Computed values

With r²SCAN, we obtain for a SnGa<sub>2</sub>AuSr(010) slab (Imm2) (9.3 Å thick film) (remark: doubtful) a density of states within about 0.2 eV of the Fermi level of 0.426 states/eV per atom.
With HSE, we obtain for Fe<sub>2</sub>UCSi (Cmcm) a density of states within about 0.2 eV of the Fermi level of 0.215 states/eV per atom, a spin polarisation near the Fermi level of -69.52 % and a largest spin moment on one atom of 1.533 μB.
Calculations on a CsCl-type AuSc(110) slab (19.0 Å thick film) with r²SCAN yield a density of states within about 0.2 eV of the Fermi level of 0.730 states/eV per atom.
With HSE, we obtain for PtCo<sub>4</sub> (I4/m) a density of states within about 0.2 eV of the Fermi level of 0.235 states/eV per atom, a spin polarisation near the Fermi level of -15.96 % and a largest spin moment on one atom of 2.132 μB.
With N12, we obtain for IrNdP (I4<sub>1</sub>md) a density of states within about 0.2 eV of the Fermi level of 1.086 states/eV per atom, a spin polarisation near the Fermi level of 45.42 % and a largest spin moment on one atom of 3.069 μB.
Calculations on a ZnRhSb(110) slab (F-43m) (4.3 Å thick film) with DFT-LDA (remark: doubtful) yield a density of states within about 0.2 eV of the Fermi level of 0.739 states/eV per atom.
Calculations on a WUC<sub>2</sub>(001) slab (Pnma) (11.0 Å thick film) with r²SCAN yield a density of states within about 0.2 eV of the Fermi level of 1.003 states/eV per atom.
Calculations on a NiTaHf<sub>2</sub>(110) slab (P4/mmm) (13.2 Å thick film) with r²SCAN yield a density of states within about 0.2 eV of the Fermi level of 0.889 states/eV per atom.
With r²SCAN, we obtain for the (110) surface of PtHg (P4/mmm) (16.8 Å film) (remark: doubtful) a density of states within about 0.2 eV of the Fermi level of 0.312 states/eV per atom.
With TM, we obtain for a Ga<sub>2</sub>Au<sub>3</sub>Y(100) slab (C2/m) (22.9 Å thick film) a density of states within about 0.2 eV of the Fermi level of 0.373 states/eV per atom.
Calculations on a Ni<sub>2</sub>Fe<sub>3</sub>(100) slab (Pmna) (4.0 Å thick film) with r²SCAN yield a density of states within about 0.2 eV of the Fermi level of 0.890 states/eV per atom, a spin polarisation near the Fermi level of -68.07 % and a largest spin moment on one atom of 2.926 μB.
Calculations on an InZr<sub>3</sub>C(110) slab (C2/m) (8.4 Å thick film) with HSE yield a density of states within about 0.2 eV of the Fermi level of 0.576 states/eV per atom.
With GAM, we obtain for a CuNiPtTa(100) slab (I-4m2) (3.8 Å thick film) a density of states within about 0.2 eV of the Fermi level of 0.441 states/eV per atom.
Calculations on La4InGa2 (R-3m) with LDA (VWN) yield a density of states within about 0.2 eV of the Fermi level of 1.099 states/eV per atom.
Calculations on a RhMoTaTi(110) slab (F-43m) (4.4 Å thick film) with optB88-vdW yield a density of states within about 0.2 eV of the Fermi level of 0.761 states/eV per atom.
Calculations on a ZnNi<sub>8</sub>Si<sub>2</sub>(001) slab (Immm) (15.8 Å thick film) with GGA-PBEsol yield a density of states within about 0.2 eV of the Fermi level of 0.932 states/eV per atom.